Calculated properties

Al2 In1 N4 Sc1 in P1, No. 1 (ordered P1 structure with 67% unlike-atom pairs) was studied in PBEsol (remark: doubtful: it includes the strain energy of another functional's geometry), where its energy relative to the Pm order equals -6.804 meV/atom. cubic perovskite BaMoO3 in Pm-3m, No. 221 (pressure: 15 GPa) was studied in PW91+U, where its density of states within about 0.2 eV of the Fermi level equals 0.357 states/eV per atom. MgCd2ZnSe4 in I-4 (+2.4% biaxial strain in the (001) plane, other dimensions held) was studied in HSE06@PBE, where its computed band gap equals 1.74 eV. Co2 Fe1 Mg1 in P4/mmm, No. 123 was studied in MACE-MPA-0 (machine-learned potential), where its volume equals 12.7 Å³/atom. Within PBEsol, RuSe2 in Pnnm (-0.8% uniaxial strain along [010]) is found to have an energy relative to the unstrained cell of 1.153 meV/atom and a uniaxial stress, positive in tension of -2.482 GPa. Within PET-OMat-S (machine-learned potential), Cd1 Hg3 Se1 Te3 in P4/mmm, No. 123 is found to have a bulk modulus of 48 GPa. Ba2 O6 Ru1 Sn1 in P4/mmm, No. 123 was studied in r2SCAN (remark: doubtful: it includes the strain energy of another functional's geometry), where its energy of formation equals -2.22 eV/atom. Within PBEsol, Cr1 O4 Ta1 in I4_1md, No. 109 (under biaxial strain of +1% in the (001) plane) is found to have a volume of 10.9 Å³/atom.